Calculated properties

Q: What does DFT (PBEsol) give for a dilute Ag solute in Mo5C2 (space group C2/c)?
A: The heat of solution of silver on the molybdenum sublattice is 2.02 eV, the enthalpy of solution of Ag substituting for Mo at the solubility limit is 2.02 eV and the ΔV per Ag-for-Mo substitution is 2.1 Å3.